Computed values

BaPt₄In₆ [I4̄2m, tetragonal], (001) slab, 5.0 Å film by DFT-HSE06 -> calculated band gap 0.00 eV
InSbO2 [R-3m] by DFT-HSE06 -> calculated band gap 0.00 eV
LaCo₂Pt₃ [Cmmm, orthorhombic] by DFT-HSE06 -> density of states within about 0.4 eV of the Fermi level 0.349 states/eV per atom, spin polarisation near the Fermi level -36.55 %, largest spin moment on one atom 2.318 μB
Cs₃K₂AgSb₂ [R3̄m, rhombohedral] by r2SCAN+SOC -> mean electron effective mass 0.21 electron masses